Simulation summary

compound & space group & case & functional & maximum first-shell V–neighbour separation r_max [Å] & perpendicular strain ε⊥ along the (001) normal [%] \\
\hline
CrVS4 & No. 10 & biaxially strained by -1.5% in the (001) plane & PBE+D3(BJ) & 2.324 & 1.337 \\